Simulation summary

Task: estimate the r²SCAN result for Tb₆OsO₁₂ (space group R3̄, no. 148) (remark: 4f moments left out; the magnetic order is undecided).
Answer: net magnetic moment μ 0.11 μB per atom